Computed values

K5AuBi2 (R-3m, No. 166), neutral K antisite on the Au site, 32-atom cell
functional: B1WC
remark: doubtful
theoretical widest band gap in the vicinity of the Fermi level: 0.958 eV
theoretical HOMO-LUMO gap: 0.958 eV

thortveitite (scandium disilicate), In-for-Si substitution, 1 in 8
functional: HSE06
theoretical widest band gap in the vicinity of the Fermi level: 5.670 eV
theoretical HOMO-LUMO gap: 0.145 eV
total magnetization of the cell: 1 μB
maximum local spin moment: 0.266 μB

RbGeVCl6 (P312, No. 149), neutral Cl self-interstitial, 27-atom cell
functional: HSE06
remark: doubtful
theoretical widest band gap in the vicinity of the Fermi level: 1.305 eV

NbVCo2Ge2 (Pm, No. 6), neutral vanadium antisite on the Nb site (site 4 of 4), 48-atom cell
functional: DSH+SOC
theoretical widest band gap in the vicinity of the Fermi level: 1.091 eV
theoretical HOMO-LUMO gap: 1.091 eV

Cu2CdSiS4 (Pmn2_1, No. 31), Zr-for-Cd substitution, 1 in 4
functional: HSE06
theoretical widest band gap in the vicinity of the Fermi level: 1.998 eV
theoretical HOMO-LUMO gap: 0.428 eV
experiment: undoped Cu2CdSiS4 (wurtz-stannite, Pmn21): band gap = 2.45 eV (300 K, indirect)

CdHgZnSe3 (P3m1, No. 156)
functional: HSE06
theoretical widest band gap in the vicinity of the Fermi level: 0.824 eV
theoretical HOMO-LUMO gap: 0.824 eV

Cd5ZnSeTe5 (Cm, No. 8), neutral Cu interstitial defect, 36-atom cell
functional: HSE06
theoretical widest band gap in the vicinity of the Fermi level: 1.121 eV
theoretical HOMO-LUMO gap: 0.000 eV

Mg4NiO5 (C2/m, No. 12), Ga-for-Ni substitution, 1 in 5
functional: r2SCAN
theoretical widest band gap in the vicinity of the Fermi level: 2.264 eV
theoretical HOMO-LUMO gap: 0.000 eV